gas-phase reaction In(NMe2)3 + NH3 → In(NH2)(NMe2)2 + HNMe2 by ωB97M-V//PBE0-D3(BJ) (remark: not checked against measurements) => G(products) − G(reactants) at 298 K and 1 bar -22 kJ/mol, G(products) − G(reactants) at 500 K and 1 bar -33 kJ/mol